Simulation summary

Compound	Space group	Method	Result	expt.
rock-salt RbCl	Fm-3m	r²SCAN+rVV10	density ρ 2.86 g/cc; energy above the lowest-energy combination of other phases -352 meV atom⁻¹; crystal binding energy relative to isolated atoms 3.35 eV/atom	density = 2.76 g/cm³ (NaCl type), cohesive energy = 152.9 kcal/mol (298 K)
Bi1 O6 Sb3	Cm	rev-vdW-DF2	density ρ 6.17 g/cc	-
B2 La1 Rh2	I4/mmm	r2SCAN meta-GGA	density ρ 7.93 g/cc; crystal binding energy relative to isolated atoms 6.16 eV/atom; electronic DOS g(E_F) 0.30 per eV per atom	-
Ca1 Se2 Y1	P4/mmm	r2SCAN meta-GGA	density ρ 4.83 g/cc; energy above the lowest-energy combination of other phases 20 meV atom⁻¹; crystal binding energy relative to isolated atoms 4.96 eV/atom; electronic DOS g(E_F) 0.29 per eV per atom	-
ScBe2Ge2	P-3m1	r2SCAN meta-GGA	density ρ 4.37 g/cc; energy above the lowest-energy combination of other phases 143 meV atom⁻¹; crystal binding energy relative to isolated atoms 4.13 eV/atom; electronic DOS g(E_F) 0.32 per eV per atom	-
Cl1 La1 O3	Pcca	r²SCAN+rVV10	density ρ 4.76 g/cc; energy above the lowest-energy combination of other phases 227 meV atom⁻¹; crystal binding energy relative to isolated atoms 4.77 eV/atom	-
Ca4 N2 Na1 Tl1	P-6m2	r²SCAN+rVV10	density ρ 3.48 g/cc; energy above the lowest-energy combination of other phases 32 meV atom⁻¹; crystal binding energy relative to isolated atoms 3.49 eV/atom; electronic DOS g(E_F) 0.36 per eV per atom	-
Y2Rh3Ge	R-3m	r2SCAN meta-GGA	density ρ 8.77 g/cc; energy above the lowest-energy combination of other phases -13 meV atom⁻¹; crystal binding energy relative to isolated atoms 5.67 eV/atom; electronic DOS g(E_F) 0.53 per eV per atom	-
LiAsSe2	Cc	r²SCAN+rVV10	density ρ 4.53 g/cc; energy above the lowest-energy combination of other phases -22 meV atom⁻¹; crystal binding energy relative to isolated atoms 3.16 eV/atom	-
Cs1 H1	P6_3/mmc	r²SCAN+rVV10	density ρ 3.69 g/cc; crystal binding energy relative to isolated atoms 1.85 eV/atom	Cs1 H1 (Fm-3m): cohesive energy = 82 kcal/mol (atomization energy per formula unit); Cs1 H1 (cubic, Fm-3m): density = 3.42 g/cm³ (298 K)
Au1 Na1 S1	Cmcm	r²SCAN+rVV10	density ρ 6.24 g/cc; energy above the lowest-energy combination of other phases 31 meV atom⁻¹; crystal binding energy relative to isolated atoms 3.39 eV/atom	-
Bi1 Pd1	Cmcm	DFT (PBE)	density ρ 11.90 g/cc; energy above the lowest-energy combination of other phases 18 meV atom⁻¹; crystal binding energy relative to isolated atoms 3.41 eV/atom; electronic DOS g(E_F) 0.45 per eV per atom	Bi1 Pd1 (sobolevskite, P63/mmc): density = 11.88 g/cm³ (X-ray density)